breaking of the Hf-O bond in a cluster model of HfO₂, HfF₃-OHf(OH)₃, on reaction with HCl in the aqueous phase, 3 additional explicit water molecules, 1 M preassociated etchant, incoming ligand binds to the metal first by r2SCAN-D4/SMD//B3LYP-D4 (remark: this method missed its lab check; the change with temperature is unreliable; the metal has fewer neighbors than in many solids, so may react far more easily than its film; the metal may hold too few waters; ωB97M-V's barriers on metals are below measured ones; forms with a further bridge, which can be much lower, were left out) -> log10 of the reaction rate per bond in 1/s from the Eyring equation at 80 °C with the preassociated etchant complex at 1 M 3.9
aqueous H₂O₂ with HF oxidizing the Ge-Ge bond of the germanium model cluster GeH₂(GeH₃)-GeH₃, 3 additional explicit water molecules, 1 M preassociated etchant, single-step oxidation by PBE0-D3(BJ)/SMD//B3LYP-D4 (remark: this method missed its lab check; B3LYP-D4 and ωB97M-V disagree, so the saddle may be misplaced; ωB97M-V's barriers for Ge and SiGe are far above those from measured etch rates) -> log10 of the reaction rate per bond in 1/s from the Eyring equation at 25 °C with the preassociated etchant complex at 1 M -12.1
In-N bond breaking by acid hydrolysis (H₃O⁺, aqueous) in the In(OH)F(H₂O)-NHIn(OH)₂(H₂O) cluster model of InN, hydrolysis reaction, 3 additional explicit waters, etchant concentration 1 mol/L by ωB97M-V/C-PCM//B3LYP-D4 (remark: this method missed its lab check; the change with temperature is unreliable; the metal has fewer neighbors than in many solids, so may react far more easily than its film; the metal may hold too few waters; ωB97M-V's barriers on metals are below measured ones; forms with a further bridge, which can be much lower, were left out) -> log10 of the per-bond transition state theory rate in s⁻¹ at 80 °C in 1 M etchant -0.3, log10 of the per-bond transition state theory rate in s⁻¹ at 160 °C in 1 M etchant 1.9
rupture of the Al-N linkage in the Al(NH₂)₂(NH₃)-NHAl(NH₂)₂(NH₃) cluster (a model of AlN) by H₂O₂ with its O-O bond intact, in water, 3 additional explicit water molecules, 1 M etchant, pathway in which the metal first binds the incoming group by PBE0-D3(BJ)/SMD//B3LYP-D4 (remark: this method missed its lab check; the change with temperature is unreliable; the metal has fewer neighbors than in many solids, so may react far more easily than its film; the metal may hold too few waters; ωB97M-V's barriers on metals are below measured ones; forms with a further bridge, which can be much lower, were left out) -> log10 of the per-bond transition state theory rate in s⁻¹ at 80 °C in 1 M etchant 5.5
H₃O⁺-assisted hydrolysis of the Ge–N bond of GeF₃-NHGe(OH)₃ (a model cluster for the oxidized germanium nitride surface) in water, 3 added explicit waters, c(etchant) = 1 mol/L, along the associative path by LC-ωPBE-D3(BJ)/SMD//B3LYP-D4 (remark: this method missed its lab check; the change with temperature is unreliable; probably too high, as the hydronium must stay beside the bond) -> log10 of the per-bond transition state theory rate in s⁻¹ at 80 °C in 1 M etchant 4.6, log10 of the per-bond transition state theory rate in s⁻¹ at 160 °C in 1 M etchant 5.3
cleavage of the Si–O bond in Si(CH₃)(OH)₂-OSiH₃, a molecular model of low-k organosilicate glass, by aqueous HF, 2 added explicit waters, c(etchant) = 1 mol/L, along the associative path by r2SCAN-D4/SMD//B3LYP-D4 (remark: this method missed its lab check; the change with temperature is unreliable) -> log10 of the per-bond transition state theory rate in s⁻¹ at 80 °C in 1 M etchant 2.8
solution-phase (aqueous) cleavage of Si-O in Si(OH)₃-OH by the OH⁻ ion, no added explicit water, 1 mol L⁻¹ etchant, associative reaction path by LC-ωPBE-D3(BJ)/SMD//B3LYP-D4 (remark: this method missed its lab check; the change with temperature is unreliable; with so few waters the barrier may be far off) -> log10 of the per-bond transition state theory rate in s⁻¹ at 80 °C in 1 M etchant 3.9
aqueous oxidation of the Si(OH)₂-Si back bond at an edge site of an H-capped Si10 cluster modelling silicon (100), by H₂O₂ with HF, multi-step oxidation pathway, 3 extra explicit waters, 1 mol L⁻¹ pre-associated etchant by PBE0-D3(BJ)/SMD//B3LYP-D4 (remark: this method missed its lab check; the change with temperature is unreliable) -> log10 of the reaction rate per bond in 1/s from the Eyring equation at 80 °C with the preassociated etchant complex at 1 M 0.5
reaction Zr(OH)₃-OZr(OH)₃ + CH3COOH (aq, Zr-O cleavage, ZrO₂ cluster model), 3 additional explicit water molecules, 1 M etchant, pathway in which the metal first binds the incoming group by r2SCAN-D4/SMD//B3LYP-D4 (remark: this method missed its lab check; the change with temperature is unreliable; the metal has fewer neighbors than in many solids, so may react far more easily than its film; the metal may hold too few waters; ωB97M-V's barriers on metals are below measured ones; forms with a further bridge, which can be much lower, were left out) -> log10 of the per-bond transition state theory rate in s⁻¹ at 80 °C in 1 M etchant 6.2
HF-mediated Si–N bond cleavage in the Si(NH₂)₃-NH₂ cluster model of SiN_x in water, 2 added explicit waters, c(etchant) = 1 mol/L, along the associative path by ωB97M-V/C-PCM//B3LYP-D4 (remark: this method missed its lab check; the change with temperature is unreliable; ωB97M-V's Si-N barriers are far below those from measured etch rates) -> log10 of the per-bond transition state theory rate in s⁻¹ at 80 °C in 1 M etchant 9.0
Ge–Si oxidation by HO₂⁻(aq) in SiGe modeled as the Ge(OH)₃-SiH₃ cluster, stepwise oxidative pathway, 1 M etchant, 3 added explicit waters by PBE0-D3(BJ)/SMD//B3LYP-D4 (remark: this method missed its lab check; the change with temperature is unreliable; ωB97M-V's barriers for Ge and SiGe are far above those from measured etch rates) -> log10 of the per-bond transition state theory rate in s⁻¹ at 80 °C in 1 M etchant 3.3
aqueous cleavage of the Si-As bond of SiH2(OH)-AsH2 (a cluster model of arsenic-doped silicon) by OH⁻ with N(CH3)4⁺, associative reaction path, 1 M etchant as a preformed complex, 3 added explicit waters by LC-ωPBE-D3(BJ)/SMD//B3LYP-D4 (remark: this method missed its lab check; the change with temperature is unreliable) -> log10 of the reaction rate per bond in 1/s from the Eyring equation at 80 °C with the preassociated etchant complex at 1 M 3.6
aqueous cleavage of the Ge-Si bond of GeH2-Si on an edge of a ten-atom cage cut from silicon and capped with H, as on a (100) face, with Si elsewhere (a cluster model of SiGe) by water, direct reaction in pure water with 3 more waters included explicitly, no intermediate adduct by PBE0-D3(BJ)/SMD//B3LYP-D4 (remark: this method missed its lab check; the change with temperature is unreliable; rough, as its top isn't a saddle; ωB97M-V's barriers for Ge and SiGe are far above those from measured etch rates) -> log10 k (Eyring, per bond, k in s⁻¹, 80 °C, pure water) -14.6, log10 k (Eyring, per bond, k in s⁻¹, 160 °C, pure water) -11.0
silicon nitride wet-etch step in which aqueous HF with H₃PO₄ breaks the Si-N bond of the model cluster Si(NHSiH₃)₂(NH₂)-NH₂, associative reaction path, 1 M etchant as a preformed complex, 3 added explicit waters by LC-ωPBE-D3(BJ)/SMD//B3LYP-D4 (remark: this method missed its lab check; the change with temperature is unreliable; ωB97M-V's Si-N barriers are far below those from measured etch rates) -> log10 of the reaction rate per bond in 1/s from the Eyring equation at 80 °C with the preassociated etchant complex at 1 M 6.4, log10 of the reaction rate per bond in 1/s from the Eyring equation at 160 °C with the preassociated etchant complex at 1 M 8.0
Si-H bond breaking by aqueous HF₂⁻ etchant on silicon (Si(SiH₃)₃-H cluster model), 6 added explicit waters, c(etchant) = 1 mol/L, along the associative path by r2SCAN-D4/SMD//B3LYP-D4 (remark: this method missed its lab check; the change with temperature is unreliable) -> log10 of the per-bond transition state theory rate in s⁻¹ at 80 °C in 1 M etchant -2.4
Si–C bond cleavage by aqueous F⁻ in the low-k organosilicate cluster model Si(OH)₃-CH₃, 4 added explicit waters, c(etchant) = 1 mol/L, along the associative path by ωB97M-V/C-PCM//B3LYP-D4 (remark: this method missed its lab check; the change with temperature is unreliable) -> log10 of the per-bond transition state theory rate in s⁻¹ at 80 °C in 1 M etchant -11.7